cubic MgCoRuGe [F4̄3m]; r²SCAN; Bader volume averaged over Mg sites 4.7 Å^3; Bader volume averaged over Co sites 13.7 Å^3; Bader volume averaged over Ru sites 19.3 Å^3; Bader volume averaged over Ge sites 14.7 Å^3
monoclinic C₂H₈AuClN₄S₂ [C2/c]; r2SCAN+rVV10; Bader volume averaged over Au sites 26.7 Å^3; Bader volume averaged over C sites 6.4 Å^3; Bader volume averaged over N sites 15.7 Å^3; Bader volume averaged over H sites 3.2 Å^3; Bader volume averaged over S sites 26.2 Å^3; Bader volume averaged over Cl sites 35.4 Å^3
RhAu4Zn5 [P4/mmm]; r²SCAN; Bader volume averaged over Rh sites 16.6 Å^3; Bader volume averaged over Au sites 19.8 Å^3; Bader volume averaged over Zn sites 11.1 Å^3
hexagonal Hf₄C₂SeS [P6̄m2]; r²SCAN; Bader volume averaged over Hf sites 12.5 Å^3; Bader volume averaged over C sites 14.5 Å^3; Bader volume averaged over Se sites 23.0 Å^3; Bader volume averaged over S sites 20.9 Å^3
orthorhombic Cu₃GaTe₄ [Pmn2₁]; r2SCAN+rVV10; Bader volume averaged over Cu sites 16.3 Å^3; Bader volume averaged over Ga sites 18.1 Å^3; Bader volume averaged over Te sites 34.4 Å^3
orthorhombic Y₃GaS [Cmcm]; r2SCAN+rVV10; Bader volume averaged over Y sites 19.8 Å^3; Bader volume averaged over Ga sites 38.0 Å^3; Bader volume averaged over S sites 26.8 Å^3
tetragonal RbSn [I4₁/acd]; r²SCAN; Bader volume averaged over Rb sites 33.6 Å^3; Bader volume averaged over Sn sites 50.8 Å^3
Ti3C2O [C2/m]; r²SCAN; Bader volume averaged over Ti sites 8.0 Å^3; Bader volume averaged over C sites 12.5 Å^3; Bader volume averaged over O sites 11.1 Å^3
Ba2Ag2In [C2/m]; r²SCAN; Bader volume averaged over Ba sites 32.5 Å^3; Bader volume averaged over Ag sites 34.4 Å^3; Bader volume averaged over In sites 31.6 Å^3
orthorhombic La₃NiGa₈Al₂ [Pmmm]; r²SCAN; Bader volume averaged over La sites 23.2 Å^3; Bader volume averaged over Ni sites 20.7 Å^3; Bader volume averaged over Ga sites 21.5 Å^3; Bader volume averaged over Al sites 11.4 Å^3
monoclinic KZn₂Cl₅ [P2₁/m]; r2SCAN+rVV10; Bader volume averaged over K sites 21.4 Å^3; Bader volume averaged over Zn sites 12.4 Å^3; Bader volume averaged over Cl sites 32.9 Å^3
tetragonal ScPtCu₂ [I4/mmm]; r²SCAN; Bader volume averaged over Sc sites 9.6 Å^3; Bader volume averaged over Pt sites 21.3 Å^3; Bader volume averaged over Cu sites 13.4 Å^3